Simulation summary

Crystal & Case & Theory & Remark & Binding energy (positive if bound) relative to interstitial H 4.8 Å into the amorphous Al2O3 (Fermi level at the VBM of monolayer WSe2) [eV] & Binding energy (positive if bound) relative to interstitial H 4.8 Å into the amorphous Al2O3 (Fermi level at mid-gap of monolayer WSe2) [eV] & Binding energy (positive if bound) relative to interstitial H 4.8 Å into the amorphous Al2O3 (Fermi level at the CBM of monolayer WSe2) [eV] \\
\hline
dangling bond on oxygen bridging two aluminum atoms, with hydrogen introduced, near the interface of an amorphous Al$_2$O$_3$ film on a single layer of WSe$_2$ & 1.3 Å into the amorphous Al2O3 from interface 1 & r2SCAN+rVV10 & one site in one model; the defect moves or rebonds away from this site; a lower structure may be missing; not checked against measurements & 0.69 & 0.69 & 0.45 \\